DFT results

compound; space group; system; theory; remark; E_vac − E_VBM [eV]
B1 NaF (001); -; 6.8 Å thick film; HSE06@PBE; -; 8.63
rhombohedral WSSe; #160; free-standing 2D crystal, 1 monolayer; DFT-LDA; doubtful; 5.74
rhombohedral ordered Sn0.5Ge0.5S0.5Te0.5 (11-20); #160; 6.2 Å thick film; r2SCAN meta-GGA; -; 4.55
rhombohedral ordered CdS0.8Se0.2 (11-20); #160; 8.3 Å thick film; r2SCAN meta-GGA; -; 6.19
1T-SnSSe; -; free-standing 2D crystal, 4-layer; HSE06@PBE; doubtful; 6.83
orthorhombic MgGeP2 (010); #33; 12.2 Å thick film; PBE+D3(BJ); -; 5.29
hexagonal ZnPbSSe (10-10); #186; 6.8 Å thick film; HSE06@PBE; -; 5.91
ordered AsSbBr1.5Cl1.5I3; -; free-standing 2D crystal; r2SCAN meta-GGA; doubtful; 7.00